RPBE gives one Ti adatom at the triangular-microfaceted B step of the Hf(0001) surface (remark: the same calculation in r2SCAN+rVV10 missed its lab check on barriers; functionals disagree on its spin) a migration barrier along the step bottom, by hopping of 0.075 eV, an Ea for step descent by hopping (initial state at the upper step edge) of 1.109 eV and an Ea for step descent by exchange (initial state at the upper step edge) of 0.317 eV.

r²SCAN+rVV10 gives a stepped V(110) surface with a single Rh adatom at a close-packed step (remark: this method missed its lab check on barriers; the adatom is metastable, as it's lower once it enters or rearranges the surface) a migration barrier along the step bottom, by hopping of 0.490 eV, an Ea for step descent by hopping (initial state at the upper step edge) of 1.608 eV and an Ea for step descent by exchange (initial state at the upper step edge) of 0.348 eV.